HSE06 hybrid DFT gives CdAu<sub>3</sub> (Pm-3m) (remark: doubtful: it includes the strain energy of another functional's geometry) a formation energy per atom of -0.14 eV atom⁻¹.
SevenNet-l3i5 (machine-learned potential) gives AuNi<sub>3</sub>Fe<sub>2</sub> (P4/mmm) a formation energy per atom of -0.01 eV atom⁻¹.
MACE-MPA-0 (machine-learned potential) gives Ga<sub>2</sub>Mn<sub>4</sub>VTa (I4/mmm) a formation energy per atom of -0.23 eV atom⁻¹.
DFT (PBEsol) gives ordered In<sub>0.6</sub>Al<sub>0.4</sub>P<sub>0.8</sub>As<sub>0.2</sub> (R3m) a formation energy per atom of -0.32 eV atom⁻¹.
optB86b-vdW gives ZnNb<sub>5</sub> (P-62m) a formation energy per atom of 0.21 eV atom⁻¹.
DFT-LDA gives MgYAu2Zn2 (P-3m1) a formation energy per atom of -0.59 eV atom⁻¹.
DFT-LDA predicts that ScLaSe<sub>2</sub> (P4/mmm) has a formation energy per atom of -1.74 eV atom⁻¹.
vdW-DF-cx gives ordered PdIn<sub>0.5</sub>Al<sub>0.5</sub> (P4/mmm) a formation energy per atom of -0.68 eV atom⁻¹.
r²SCAN+D3(BJ) gives RbYLuF7 (Amm2) a formation energy per atom of -4.19 eV atom⁻¹.
HSE06 hybrid DFT predicts that NiIr<sub>2</sub>W (P4/mmm) has a formation energy per atom of -0.11 eV atom⁻¹.
DFT (PBEsol) gives La<sub>3</sub>Ag<sub>5</sub>MgCa<sub>3</sub> (Imm2) a formation energy per atom of -0.25 eV atom⁻¹.
optB88-vdW gives Li2ZnI4 (Cmmm) a formation energy per atom of -1.23 eV atom⁻¹.
r2SCAN meta-GGA predicts that InAg<sub>2</sub>BO<sub>4</sub> (I-4) has a formation energy per atom of -1.32 eV atom⁻¹.
r²SCAN+D3(BJ) gives OsSrRb<sub>2</sub>O<sub>6</sub> (Fm-3m) a formation energy per atom of -1.89 eV atom⁻¹.
DFT-LDA predicts that SnCuO<sub>3</sub> (Pnma) (remark: doubtful: it includes the strain energy of another functional's geometry) has a formation energy per atom of -1.30 eV atom⁻¹.
DFT (PBEsol) predicts that WTa<sub>2</sub>N<sub>3</sub> (Amm2) has a formation energy per atom of -0.99 eV atom⁻¹.
r2SCAN meta-GGA gives AlNaSe<sub>2</sub> (P-3m1) a formation energy per atom of -1.18 eV atom⁻¹.
BLYP predicts that Cu<sub>2</sub>PtZr (P4/mmm) has a formation energy per atom of -0.35 eV atom⁻¹.
HSE06 hybrid DFT gives AuNi<sub>4</sub>Ti (F-43m) a formation energy per atom of -0.20 eV atom⁻¹.
DFT (PBEsol) predicts that Mg<sub>2</sub>GeS<sub>4</sub> (Fd-3m) has a formation energy per atom of -0.93 eV atom⁻¹.
vdW-DF-cx predicts that ordered PtSe<sub>1.5</sub>Te<sub>0.5</sub> (P3m1) has a formation energy per atom of -0.37 eV atom⁻¹.
RPA@r²SCAN gives PdPtRuW (Pmmm) a formation energy per atom of -0.05 eV atom⁻¹.
SCAN predicts that RuLaP (P6<sub>3</sub>/mmc) has a formation energy per atom of -1.04 eV atom⁻¹.
SevenNet-0 (machine-learned potential) predicts that ZnCaSr<sub>2</sub> (P4mm) has a formation energy per atom of -0.11 eV atom⁻¹.